DFT results

When monoclinic KZnAsTe₃ [P2₁/m] is calculated with r²SCAN+rVV10, the ΔHf is -0.51 eV/atom.

We ran DFT-r2SCAN on tetragonal LiY₂Si₂ [P4/mbm] and found that its average Bader charge of Li is 0.85 e, its average Bader charge of Y is 1.47 e and its average Bader charge of Si is -1.89 e.